hydroxylated m-ZrO$_2$($\bar{1}$11) at a bridging OH coverage of 4.5 nm⁻², surface Zr atom (bonded to 6 O, and to O of the adsorbate; 1.3 Å below the adsorbate-free surface's top heavy atom) beside the adsorbed product of the step O-Hf(NMe2)3* + H2O → O-Hf(NMe2)2(OH)* + HNMe2 (earlier: Hf(NMe2)4 binds at O-H and loses NMe2 as HNMe2), coverage 0.75 per nm² by r2SCAN ΔSCF on r2SCAN+rVV10 geometries (remark: its lab check passed, but had no case like this; the product may have lower forms; less sure for a transition metal in a compound) -> initial-state contribution to the Zr 3d5/2 core-level shift relative to the substrate peak 0.19 eV